Calculations on those unreacted O-H bonds that were held in place (3 per cell) around the step O-H* + Si(nPr)(OMe)3 → O-Si(nPr)(OMe)2* + MeOH on OH-terminated amorphous SiO2 (4.1 OH nm⁻²) (1.5 nm² cell) with finite-field PBEsol (remark: not checked against measurements; one small patch, and a learned potential made the glass; another conformer than in r2SCAN+rVV10; each bond is taken as a local mode) yield a total integrated IR intensity of their stretching bands before the step (out-of-plane polarization) of 24 km/mol.
With rev-vdW-DF2, we obtain for the band of the antisymmetric C-H stretch of CH2 bonded to two C (mixed with the antisymmetric C-H stretch of CH2 bonded to C and Si; one mode per cell) at the reacting site after the step O-H* + Si(nPr)Cl3 → O-Si(nPr)Cl2* + HCl on hydroxylated m-HfO2(-111) with 2.3 terminal and 2.3 bridging OH groups per nm² (1.3 nm² cell) (remark: such values missed their lab check in r2SCAN+rVV10; the product may have lower forms) an ω_harm of 2956 cm-1.
With DD-r²SCAN, we obtain for Ta in an interstitial position (Ta_{i}) in sapphire (alumina) (net spin 2 μB at charge -1 and 1 μB at charge -2, in a metastable form at charge -2) (remark: one charge is never the lowest (negative U); the spin is unsure; such values missed their lab check) a photoluminescence linewidth at 0 K for recombination of a valence-band hole with the defect in charge state -2 of 0.67 eV.
Calculations on the oxidation of the Si-Ge bond in the SiGe cluster model Si(GeH3)(SiH3)(OH)-GeH3 by aqueous peracetic acid (3 further explicit waters, etchant at 1 mol/L, multistep oxidation) with ωB97M-V/C-PCM//B3LYP-D4 (remark: this method missed its lab check; the change with temperature is unreliable; ωB97M-V's barriers for Ge and SiGe are far above those from measured etch rates) yield a log10 of the pseudo-first-order Eyring rate constant per bond in s⁻¹ at 80 °C and 1 mol/L etchant of -2.6.
With DFT-LDA, we obtain for layered hexagonal (held flat) AlN with Mg on 16.7% of the cation sites and Si on 16.7% of the cation sites (clamped to the wurtzite phase's (0001) plane at -3% biaxial strain, one quasi-random Al32Mg8Si8N48 cell) (remark: not checked against measurements) an energy relative to the wurtzite film of 633.5 meV per formula unit.
Calculations on the band of the symmetric C-H stretch of CH3 bonded to Si (3 modes per cell) at the reacting site after the step SiMe3(NMe2) → SiMe3* + NMe2* on pristine Cu(100) (1.0 nm² cell) with r²SCAN+rVV10 (remark: such values missed their lab check in r2SCAN+rVV10; the product may have lower forms) yield a harmonic frequency ω of the band's lowest-frequency mode of 2955 cm-1 and an upper end of the band's harmonic frequency range of 2979 cm-1.
With HSE06 on r²SCAN geometries, we obtain for an O atom (bonded to 2 In and 1 Zn; 3.71 Å from the defect) at interstitial H (charge +1; as a hydroxyl; nearest metals Zn at 2.4 Å, Zn at 2.4 Å, In at 2.6 Å, Ga at 2.7 Å and In at 2.9 Å) in amorphous mixed oxide of indium, gallium and zinc in the atomic proportions 5:1:6 (remark: such values missed their lab check; a learned potential made the glass) an electric quadrupole coupling constant C_Q of the O-17 nucleus of 3.89 MHz.
Calculations on the reaction Hf(NH2)F2* → Hf(HF)(NH)F* on Hf/N-terminated HfN(100) with harmonic transition-state theory on r²SCAN+rVV10//rev-vdW-DF2 (remark: the same calculation in rev-vdW-DF2 missed its lab check on barriers; no saddle, and the path may rise further) yield a log10 of the rate constant of the forward reaction in s⁻¹ at 200 °C of -16.0, a log10 of the rate constant of the forward reaction in s⁻¹ at 300 °C of -10.7, a log10 of the rate constant of the forward reaction in s⁻¹ at 400 °C of -7.0 and a base-10 logarithm of the reverse reaction rate constant in s⁻¹ at 300 °C of 7.6.
With r²SCAN, we obtain for W5Si3 (pentatungsten trisilicide) (I4/mcm) (W5Si3-type structure, in tension along [001], other stresses relaxed) a lateral strain ε_lat parallel to [100] at 1% axial extension of -0.2 %, a lateral strain ε_lat parallel to [100] at 2.5% axial extension of -0.6 % and a lateral strain ε_lat parallel to [100] at 5% axial extension of -1.2 %.
With DLPNO-CCSD(T)/CBS//B3LYP-D4 plus ωB97M-V/SMD solvation, we obtain for the aqueous oxidation of the Si-Si bond of Si(SiH3)(OH)2-SiH3 (a cluster model of silicon) by H2O2 (2 further explicit waters, etchant at 1 mol/L, multistep oxidation) (remark: this method missed its lab check) a largest free energy barrier at 25 °C measured from the reactants or any preceding minimum of 90.6 kJ mol⁻¹ and a log10 of the pseudo-first-order Eyring rate constant per bond in s⁻¹ at 25 °C and 1 mol/L etchant of -3.1.
Calculations on hydroxylated m-ZrO2 (001) surface, bridging OH density 7.5 nm⁻², following replacement of 5.6 OH nm⁻² by F (1.07 nm² cell) with r²SCAN+rVV10 yield an average Bader charge on added F atoms coordinated to 2 Zr of -0.77 e and a mean bonded F-Zr interatomic distance, added F attached to 2 Zr of 2.140 Å.
With r²SCAN ΔSCF on r²SCAN+rVV10 geometries, we obtain for a Cl atom (bonded to W, and to 2 Rh of the surface; one of 2 alike) of intact adsorbed WCl5 on bare Rh(111) (coverage 1.01 per nm²) (remark: its lab check passed, but had no case like this; includes a rearrangement of the slab; may be in another magnetic state; at best metastable, as a reacted form is lower) a Cl 2p3/2 core-level binding energy (CLBE, Fermi-level reference, aligned to one measured peak) of 198.49 eV.
With r²SCAN-D4/SMD//B3LYP-D4, we obtain for the reaction of the F⁻ anion with Si(GeH3)(OH)F–GeH3 (model compound for SiGe) that cleaves the Si–Ge linkage in water (3 further explicit waters, etchant at 1 mol/L, associative path) (remark: this method missed its lab check; in ωB97M-V/SMD it lies below a neighboring minimum, so is no barrier from that side) a relative Gibbs energy of TS1 (Si-F formation, 25 °C, separated reactants taken as zero) of 15.6 kJ mol⁻¹.
With transition-state theory on PBEsol with r²SCAN+rVV10's prefactor, we obtain for an isolated Mn adatom on Mo(110) under 1.5% biaxial tensile strain (remark: not checked against measurements) a hop frequency per pathway in the easiest direction at 25 °C of 1.3e+07 s⁻¹, a hop frequency per pathway in the easiest direction at 100 °C of 1.4e+08 s⁻¹, a hop frequency per pathway in the easiest direction at 250 °C of 2.2e+09 s⁻¹ and a hop frequency per pathway in the easiest direction at 400 °C of 1e+10 s⁻¹.
With HSE, we obtain for a regular Al–O bond near the Al2O3/As-terminated In0.5Ga0.5As(001) interface (1.0 Å into the amorphous Al2O3 from interface 1, the upper As-terminated (001) face of In0.5Ga0.5As against Al2O3, total charge 0, reaction: Al-O + HCl → Al-Cl + H-O) (remark: one path at one site in one model; the bonds that change differ from those named; an end point may not be fully relaxed; more than one step, with one saddle converged; the path dips below its start; not checked against measurements) a forward reaction barrier of 1.48 eV.
Calculations on an O atom (bonded to 4 Zn; 3.06 Å from the defect) at interstitial H (charge -1; as a hydroxyl; nearest metals Zn at 2.4 Å, Zn at 2.5 Å, Zn at 2.5 Å, Zn at 2.6 Å and Ga at 2.8 Å) in Ga-Zn-O in the amorphous phase (Ga:Zn at. ratio 1:5) with HSE06 on r²SCAN geometries (remark: such values missed their lab check; a learned potential made the glass; metals trap two of the electrons, and in HSE06 such forms are almost never as stable as charge +1; includes a lasting rearrangement of the glass) yield an electric quadrupole coupling constant C_Q of the O-17 nucleus of -0.78 MHz.
Calculations on a short-circuited metal-insulator-metal stack (metal: Pt(111), insulator: wurtzite Al0.67Sc0.33N(0001)) (8 cation planes thick, ordered alloy with zigzag chains of the rarer cation, fcc Pt strained to fit the film, abrupt single-domain model, with W in place of the metal of the electrode's first plane at its top interface, at the top electrode) with LDA on r²SCAN+rVV10 geometries (remark: the same calculation in r2SCAN+rVV10 missed its lab check; an electrode reconstructed; includes any change in the interface's bonding) yield a change in the interfacial barrier E_C − E_F on ferroelectric switching (P away from minus toward the electrode) of -0.74 eV.
With HSE06 ΔSCF, we obtain for a Ga atom (bonded to 3 O at 1.86 to 1.89 Å and 1 N at 1.93 Å; bonded to the added N; 0.4 Å into the amorphous InGaZn4O7 from the interface) at an O vacancy with added N (charge +1; 0.2 Å into the amorphous HfO2 from the interface) in a stack of a-HfO2-coated a-InGaZn4O7 (remark: atoms' shifts narrowly missed their lab check; one small model of the interface) a Ga 2p CLS vs. mean BE inside defect-free a-InGaZn4O7 of -0.26 eV.
With RPBE on r²SCAN geometries, we obtain for Mg in an interstitial position (Mg_{i}) in ZrN (zirconium nitride) (Fm-3m) (remark: not checked against measurements) a dissolution energy of Mg, referenced to bulk Mg of 8.40 eV.
With r²SCAN+rVV10//rev-vdW-DF2, we obtain for the reaction SiH2Cl2* → SiH2Cl* + Cl* on Si-terminated NbSi2(10-12) precovered with 16.3 F per nm² (1.53 nm² cell) (remark: the same calculation in rev-vdW-DF2 missed its lab check on clean surfaces' barriers; the surface itself rearranges; the layer rearranges into a lower form than its reference; it may split as it lands; the layer has a lower arrangement that the search missed; the barrier may be far too high, as the path may not begin at the reactant's lowest pose; counts from the reactant's rearranged layer; the top may be too high, as its layer is in a higher form than the reactant's; may include a further rebuilding of the surface) a transition-state energy relative to the adsorbed reactant of 5.93 eV.
With HSE, we obtain for the oxygen vacancy complexed with nitrogen in the vicinity of the interface of amorphous Al2O3 with bixbyite-type In2O3(001) (2.4 Å into the bixbyite In2O3 from interface 1) (remark: one site in one model; the passivant doesn't stay bonded at the defect; includes a wider rearrangement of the stack; an unsure charge correction; not checked against measurements) an E_bind referenced to a free N atom (Fermi energy at the VBM of bixbyite-phase In2O3, positive if favorable) of 6.65 eV.
With HSE, we obtain for interstitial H near the interface of HfO2 on Si(001) (0.1 Å into the amorphous HfO2 from interface 2, the lower (001) face of Si against HfO2, bonded to 1 O at charge +1, bonded to 1 H at charge -1) (remark: one site in one model; its rebonding leaves an atom further out short of a bond; this method missed its lab check) an isotropic Si-29 hyperfine coupling constant of the atom with the largest spin density, charge state 0 of -290.4 MHz.
Calculations on the etch step HCl(g) → Cl (on 1 Cu) + H (on 1 O), with the surface's Cu-Cu formed, and Cu-Cu parted (HCl splitting its H-Cl bond, starting over Cu and O) on (111) face of Cu2O with no preadsorbed species (1.24 nm² cell) with r²SCAN+rVV10 (remark: the surface is metastable, as it has a lower form; charges from the smooth valence density) yield a total Bader charge of the gas-derived atoms in the adsorbed product state of 0.09 e.
With HSE06 on r²SCAN geometries, we obtain for a Ga atom (bonded to 4 O; 3.90 Å from the defect) at an O vacancy holding one H (charge +1; as H on metal; the missing O was bonded to 1 In and 2 Ga; nearest metals Ga at 1.8 Å, Ga at 2.2 Å, In at 3.3 Å, In at 3.4 Å and Ga at 3.5 Å) in amorphous mixed oxide of indium, gallium and zinc in the atomic proportions 1:2:1 (remark: such values missed their lab check; a learned potential made the glass) a nuclear quadrupole coupling constant C_Q of ⁷¹Ga of 16.5 MHz.
With HISS, we obtain for N on O's site in cubic Sc2O3 (Ia-3) (net spin 1 μB at charge +4 and 2 μB at charge +3, in a metastable form at charge +4) (remark: may be a broken-symmetry spin state; one charge is never the lowest (negative U); an unsure charge correction; the host itself traps this carrier about as well; this method missed its lab check) a (4+/3+) defect level above the top of the valence band of 0.45 eV and a (4+/3+) defect level below the bottom of the conduction band of 6.21 eV.
Calculations on Pnma NiSi(010) ∥ TaN(0001) (WC-type, Ta-terminated) coincidence interface with As on an Si site (most stable site, one solute atom per 1.42 nm², matched at 5:19 surface cells, rotated by 7.4°, TaN strained by 3.5% and -3%) with r²SCAN (remark: an idealized interface, with no sites tried inside the TaN) yield a d_min(As-Ni) at the As solute of 2.33 Å, a d_min(As-Ta) at the As solute of 2.66 Å, a d_min(As-Si) at the As solute of 2.99 Å, a Bader charge on the As solute atom of -0.54 e and a volume of the Voronoi polyhedron around the As solute of 14.4 Å³.
Calculations on F on C's site next to Sc on Si's site in 4H-SiC (P63mc) (4H polytype, charge -1, spin 1/2, on the hexagonal site of Si and the quasi-cubic site of C, about Cs symmetry, nucleus: Si with 3 C at 1.87 to 1.94 Å, 2.84 Å from the atom with the most spin, mean of 2 alike) with DD-PBE0 on HSE06 geometries (remark: the isotropic part lacks core polarization) yield a ²⁹Si isotropic hf coupling (A_xx + A_yy + A_zz)/3 of -235 MHz and a silicon-29 dipolar hyperfine coupling constant (A∥ − A_iso)/2 of -25.3 MHz.
With r²SCAN+rVV10, we obtain for a top Mg atom (originally bonded to 3 O and 3 F) carrying 1 CH3 (the surface has 1 F fewer) on fluorinated MgO(111), with 13.1 F per nm² (1.22 nm² cell) a Bader partial charge on the magnesium atom of 1.75 e, a total Bader charge of the ligands of -0.80 e, a displacement of the Mg atom away from the surface of 0.02 Å, a bond length from the Mg atom to its nearest bonded surface atom of 1.98 Å and a number of remaining Mg–surface bonds of 5.
Calculations on Si on the Ru site at the coincidence interface between RuAl(110) and Ta-terminated TaN(0001) in the WC structure (substituting on the most open Ru site, one solute atom per 1.51 nm², matched at 6:10 surface cells, rotated by 24.7°, TaN strained by 1.6% and -0.5%) with r²SCAN (remark: not checked against measurements; an idealized interface, with no sites tried inside the TaN; a lower, rearranged form isn't counted) yield an E_seg relative to a substitutional site in bulk RuAl (negative if bound) of -0.05 eV.
With r²SCAN, we obtain for Sn interstitial in a-SiBCN with 8% H (charge +4, Fermi level at mid-gap, mean over cells' lowest sites) (remark: not checked against measurements; the glass is a bond-switching model; the guest binds to a flaw of the glass in some cells; the glass settled further in some cells) an E_sol (ref. bulk Sn) of 5.20 eV and a solution energy referenced to the isolated Sn atom of 2.07 eV.
With harmonic transition-state theory on RPBE//rev-vdW-DF2, we obtain for the reaction Ir(hfac)(CO)2* → Ir(CF3C(O)CC(CF3)O)(CO)2* + H* on Ir(211) precovered with 7.7 NH per nm² (1.82 nm² cell, hfac: hexafluoroacetylacetonate) (remark: an adsorbed state may be short-lived; it may split as it lands; the barrier may be far too high, as the path may not begin at the reactant's lowest pose; may be too fast, as any rise to the separated fragments isn't counted; the reactant is unbound in this method, so this means little) a log10 of the rate constant of the forward reaction in s⁻¹ at 200 °C of -13.2, a log10 of the rate constant of the forward reaction in s⁻¹ at 300 °C of -8.8 and a log10 of the rate constant of the forward reaction in s⁻¹ at 400 °C of -5.6.
With RPBE//rev-vdW-DF2, we obtain for the fragmentation of surface-bound Al(CH3)2Cl into Al(CH3)Cl and CH3 adsorbates on Al-terminated RuAl(100) after preadsorption of 13.0 × 10¹⁴ F atoms/cm² (1.07 nm² cell) (remark: the barrier may be too high, as the path starts above the reactants' lowest state; the surface itself rearranges; the layer rearranges into a higher form than its reference, and a lower one may exist; it binds differently on the clean surface) a TS energy shift, covered minus clean surface, gas-referenced of 0.66 eV.